compound, space group, theory, result
Ta5Ga4, P63/mcm, r2SCAN meta-GGA, number of electrons in occupied 5d states per Ta atom 4.1; normalized first moment of the occupied Ta 5d projected density of states about EF -2.36 eV; number of electrons in occupied 4s states per Ga atom 1.0; normalized first moment of the occupied Ga 4s projected density of states about EF -7.28 eV; number of electrons in occupied 4p states per Ga atom 2.3; normalized first moment of the occupied Ga 4p projected density of states about EF -3.32 eV
K₂MgI₄, "P2₁/m, No. 11", r2SCAN+rVV10, average Bader charge of K 0.85 e; average Bader charge of Mg 1.65 e; average Bader charge of I -0.83 e
TmMoO₄Br, "P1̄, No. 2", r2SCAN meta-GGA, electron DOS mass mde 1.9 m0; conduction band effective density of states Nc at 300 K 6.5e+19 cm^-3; E_CB2 − E_CB1 0.11 eV; hole mass 1.1 m0; mh* (DOS) 5.8 m0; effective DOS Nv (T = 300 K) 3.5e+20 cm^-3
CsNiIrBr₆, "P312, No. 149", r2SCAN+U+rVV10 shifted to the HSE06 gap, "E_onset (direct absorption, α = 1/μm) 3.27 eV; calculated absorption threshold measured from the band-gap energy 0.07 eV; E_onset (direct absorption, α = 10/μm) 3.55 eV; direct-transition absorption coefficient α(589 nm) 0.00 per μm; ideal PCE at 0.5 μm absorber thickness (direct transitions only) 2.3 %"
V₄GaSn, "P4/mmm, No. 123", r2SCAN meta-GGA, real permittivity ε′ at 633 nm 16; Im(ε) at 633 nm 28
Pt₃Bi₂S₂, "C2/m, No. 12", r2SCAN meta-GGA, number of electrons in occupied 3p states per S atom 4.5; normalized first moment of the occupied S 3p projected density of states about EF -4.47 eV
AlCrF₆, "R3̄, No. 148", r2SCAN+U, effective DOS Nv (T = 300 K) 5.2e+20 cm^-3; energy separation to the next valence band of the same spin 0.07 eV; depth of the opposite-spin valence-band top below the VBM 2.08 eV
Ti₃Rh₂In₃, "P6̄2m, No. 189", r2SCAN meta-GGA, volume-normalized absorption cross section of a small nanosphere in water (400–700 nm) 13 μm²/μm³; volume-normalized absorption cross section of a small nanosphere in water (700–1350 nm) 3.9 μm²/μm³
Ta₆CrAl, "Pm3̄, No. 200", r2SCAN meta-GGA, C11 338 GPa; C12 110 GPa; C44 79.7 GPa
Ba2La4As3O2, I4/mmm, r2SCAN+rVV10, Im ε_inter at ħω = 0.5 eV 16; Im ε_inter at ħω = 0.75 eV 14; Im ε_inter at ħω = 1 eV 12; Im ε_inter at ħω = 1.25 eV 5.0; Im ε_inter at ħω = 1.5 eV 5.9; Im ε_inter at ħω = 2 eV 3.5
La₄Cd₃In, "R3̄m, No. 166", r2SCAN meta-GGA, average Bader charge of La 1.17 e; average Bader charge of Cd -1.09 e; average Bader charge of In -1.39 e
Na₂BaTa₂O₇, "I4/mmm, No. 139", r2SCAN meta-GGA, electric field gradient Vzz at Na -1.24 ×10²¹ V/m²; η of the EFG at Na 0.00; absolute value of the nuclear quadrupole coupling constant of sodium 3.11 MHz; max. NQR freq. (Na) 1.55 MHz; electric field gradient Vzz at Ba 4.00 ×10²¹ V/m²; η of the EFG at Ba 0.00